{"formula": "Ba3Ru2Sn7", "sg": "Cmmm", "xc": "r²SCAN", "interband ε2 (0.5 eV)": 63, "interband ε2 (0.75 eV)": 41, "interband ε2 (1 eV)": 44, "interband ε2 (1.25 eV)": 35, "interband ε2 (1.5 eV)": 20, "interband ε2 (2 eV)": 12}
{"formula": "tetragonal Sn2Lu2Ca2O", "sg": "#139", "xc": "r²SCAN", "resistivity times mean free path along worst axis [×10⁻¹⁶ Ω m²]": 292}
{"formula": "orthorhombic InAgCa4N2", "sg": "#38", "xc": "HSE", "theoretical band gap [eV]": 0.0}
{"formula": "orthorhombic Ag2Zr3Mg2", "sg": "#65", "xc": "r²SCAN", "mean Bader charge (Mg) [e]": 1.04, "mean Bader charge (Zr) [e]": 0.41, "mean Bader charge (Ag) [e]": -1.65}